{"compound": "Zn₃V₂O₈ (zinc vanadium oxide)", "space_group": "R-3m", "system": "biaxially strained by +2% in the (0001) plane, cell otherwise fixed", "method": "HSE", "average distance from each atom to its closest neighbor [Å]": 1.793, "minimum first-shell distance around Zn [Å]": 2.051, "largest Zn–ligand distance in the first coordination shell [Å]": 2.207}
{"compound": "BaHg₂P₂ (barium mercury phosphide)", "space_group": "P-3m1", "system": "lattice parameters set to RaHg₂P₂ values", "method": "r²SCAN", "average distance from each atom to its closest neighbor [Å]": 2.785, "average distance from the Ba site to its 12 nearest neighbors [Å]": 3.531}
{"compound": "C₆FI₂N₃O₆", "space_group": "C2", "system": "lattice parameters set to C₆HI₂N₃O₆ values", "method": "rVV10", "average distance from each atom to its closest neighbor [Å]": 1.390, "mean distance between the F site and its first-shell neighbors [Å]": 1.316}
{"compound": "Fe3Au8", "space_group": "C2/m", "system": "on the lattice of Fe3Pd8", "method": "r²SCAN", "average distance from each atom to its closest neighbor [Å]": 2.672, "average distance from the Au site to its 12 nearest neighbors [Å]": 2.730}